Computed values

formula & symmetry & case & method & result \\
\hline
ZnHfO3 & R3c & +0.75% uniaxial strain along [1-100] & r²SCAN & energy relative to the unstrained cell 0.456 meV/atom; uniaxial stress, positive in tension 1.687 GPa \\
Sr2Bi2O7 & Imma & -0.8% uniaxial strain along [001] & GGA-PBEsol & energy relative to the unstrained cell 0.469 meV/atom; uniaxial stress, positive in tension -1.249 GPa \\
Rb2GeF4Br2 & I4/mmm, tetragonal & +1.5% biaxial strain in the (100) plane & r²SCAN+rVV10 & energy relative to the unstrained cell 1.314 meV/atom; mean in-plane stress, positive in tension 0.565 GPa \\
NbSiP & P4/nmm, tetragonal & +1.5% shear strain between [001] and [110] & PET-OMAD-S (machine-learned potential) & energy relative to the unstrained cell 1.012 meV/atom; shear stress 1.409 GPa \\